First-principles data

| Formula | Theory | Work of separation [J/m2] | Minimum atom–atom distance between film and substrate [angstrom] | Interfacial dipole energy [eV] |
|---|---|---|---|---|
| SnO2(110) on top of hexagonal CdS(10-10) | r²SCAN+rVV10 | 1.23 | 2.18 | 1.02 |
| Zn2SnO4(100) [spinel (110)] on top of tetragonal HfO2(100) | r²SCAN+rVV10 | 2.19 | 1.95 | 1.27 |